1. CaMgSb (I4/mmm, #139), -2% uniaxial deformation along [001]: BEEF-vdW computed energy band gap 0.00 eV
2. ordered Sn1.5Si1.5N4 (C2, #5), +1.5% uniaxial deformation along [001]: r2SCAN computed energy band gap 1.78 eV